Calculated properties

Crystal & Symmetry & Theory & Formation energy per atom [eV per atom] \\
\hline
tetragonal Zr₅InSb₂ & I4/mcm & r2SCAN & -0.69 \\
Sr8Fe8O23 & I4/mmm & r2SCAN+U & -2.28 \\
orthorhombic Tl₂CrCl₃F & Cmmm & r2SCAN+U+rVV10 & -1.55 \\
monoclinic Sn₄SbAsSe₂ & P2/m & r2SCAN+rVV10 & -0.18 \\
tetragonal BaSr₂Au₂ & P4/mbm & r2SCAN & -0.64 \\
V9O22 & P1 & r2SCAN+U & -2.23 \\
orthorhombic Ba₃Ag₃InTe₆ & Cmc2₁ & r2SCAN+rVV10 & -1.12 \\
TlFeCl4 & P21/m & r2SCAN+U+rVV10 & -1.10 \\
monoclinic La₂Fe₂Si₂N & C2/m & r2SCAN & -0.75 \\
Sn6SbTe3Se2 & C2/m & r2SCAN+rVV10 & -0.26 \\
tetragonal Y₄PS₃ & I4/mmm & r2SCAN & -2.22 \\
orthorhombic Ca₂MgPtAl₃Ge₂ & Amm2 & r2SCAN & -0.71 \\
triclinic Ti₃Nb₃Au & P1̄ & r2SCAN & -0.12 \\
NdPuZn2Sb2O2 & P4mm & r2SCAN & -1.75 \\
monoclinic Ba₂Al₂S₅ & C2/c & r2SCAN+rVV10 & -1.92 \\
triclinic Bi₆O₅F₈ & P1 & r2SCAN & -2.05 \\